Simulation summary

We ran r²SCAN+rVV10//rev-vdW-DF2 on HI* on PhEt-covered Mo(110) (1.7 PhEt nm⁻²) (1.75 nm² cell, PhEt: ethylbenzene) (remark: the same calculation in rev-vdW-DF2 missed its lab check on clean surfaces; the search may have missed a lower arrangement of the layer) and found that its adsorption energy (negative if bound) is -0.93 eV. When H2O on EtCp-precovered Rh(111) (1.9 EtCp/nm²) (A = 1.57 nm²) is calculated with RPBE//rev-vdW-DF2 (remark: the same calculation in rev-vdW-DF2 missed its lab check on clean surfaces), the adsorption energy (negative if bound) is -0.10 eV. When HfCp(NMe2)3 adsorbed on bare GaN(10-10) (molecular adsorption, coverage 0.55 nm⁻²) is calculated with RPBE-D3//r²SCAN+rVV10 (remark: not checked against measurements; partly dissociated, with a bond stretched by over 18%; at best metastable, as a reacted form is lower in r2SCAN+rVV10), the adsorption energy (negative if bound) is -3.11 eV. When atomic I adsorbed on Ru(0001) precovered with 5.9 CH3 per nm² (1.02 nm² cell) is calculated with RPBE//rev-vdW-DF2 (remark: the same calculation in rev-vdW-DF2 missed its lab check on clean surfaces), the adsorption energy (negative if bound) is -2.70 eV and the change in adsorption energy from the clean surface (positive if weaker) is 0.27 eV. We ran r²SCAN+rVV10//rev-vdW-DF2 on C2H4 on CO-precovered Ir(211) (4.4 CO/nm²) (A = 1.82 nm²) (remark: the same calculation in rev-vdW-DF2 missed its lab check on clean surfaces) and found that its adsorption energy (negative if bound) is -2.00 eV.